First-principles data

At the r2SCAN+rVV10 level, the etch step (*O)3Si(OSi(CH3)3) + HF(g) + HF(g) → (*O)2SiF(OSi(CH3)3) + *OH + HF(g) (HF breaking the Si-O back bond, with a second HF as the proton's relay) on amorphous SiO2 with 2.1 OSiMe3 and 2.1 OH per nm² (at the Si that starts bonded to O at 1.60, O at 1.60, O at 1.66 and O at 1.66 Å, whose 1.66 Å bond breaks, 1.45 nm² cell) (remark: one patch of a glass that a learned potential made; one site of one small amorphous model; the reference surface relaxed to a lower form) shows a vibrational zero-point correction to ΔE‡ with respect to the pre-reaction adsorption complex of -0.09 eV, a zero-point vibrational energy (ZPVE) contribution to the transition state energy relative to isolated reactants of 0.08 eV, a zero-point energy correction to the co-adsorption energy of the two reactant molecules of 0.17 eV and a ZPE contribution to the overall reaction energy (reactants and products both separated) of 0.10 eV.